Within HSE06 on r2SCAN+rVV10 geometries, t-HfO2:Al (P42/nmc) with 6.25% Al on the cation sublattice and 1.56% charge-compensating V_O on the O sublattice (coherent with the (111) plane of the polar phase at -1% biaxial strain, in its own most stable orientation, one SQS supercell (Hf30Al2O63)) (remark: not checked against measurements; the tetragonal cell is distorted, and is tetragonal only on average) is found to have a highest occupied level relative to that of the polar Pca2_1 film, aligned at the anions of -0.06 eV and an E_CBM − E_CBM(polar Pca21 film), aligned at the anions of 0.29 eV.
Within HSE06 on r2SCAN+rVV10 geometries, the antipolar Pbca phase of Hf0.5Zr0.5O2 (coherent with the (111) plane of the polar phase at +2% biaxial strain, in its own most stable orientation, one SQS supercell (Hf16Zr16O64)) (remark: not checked against measurements) is found to have a highest occupied level relative to that of the polar Pca2_1 film, aligned at the anions of -0.07 eV and an E_CBM − E_CBM(polar Pca21 film), aligned at the anions of -0.23 eV.